Computed values

[r2SCAN] Sn2ZrSc3C2 (No. 156): lightness (L*) = 78, redness (a*) = -1, CIELAB yellow-blue coordinate b* = 7, metric chroma C*ab = 7
[r2SCAN] Sn2ZnLi2 (No. 141): ε1 at 633 nm = 14, imaginary part of the relative permittivity at 633 nm = 24